DFT results

Within r2SCAN+rVV10, monoclinic InGa3AlP5 in Cm (in the InGa3AlAs5 lattice) is found to have a conduction-band effective mass of 0.07 m_0. Within PBEsol, rhombohedral BaAl2B2O7 in R32 is found to have a conduction-band effective mass of 0.54 m_0. Within rev-vdW-DF2, Ta2O5 in Cmmm (+1% biaxial strain in the (001) plane) (remark: doubtful) is found to have a conduction-band effective mass of 0.41 m_0. tetragonal GdBiV2O8 in I-4m2 was studied in PBE (remark: doubtful), where its conduction-band effective mass equals 2.56 m_0. orthorhombic Ti2Sn3O10 in Cmmm (applied [001]–[010] shear of +1.5%) was studied in PBE, where its conduction-band effective mass equals 0.76 m_0. Within r2SCAN, orthorhombic YInAl2N4 in Pmm2 is found to have a conduction-band effective mass of 0.20 m_0. Within r2SCAN+D3(BJ), monoclinic InGa3Se4 in Cm is found to have a conduction-band effective mass of 0.14 m_0. Within PBE, orthorhombic HfZrSi2O8 in C222 (remark: doubtful) is found to have a conduction-band effective mass of 1.15 m_0.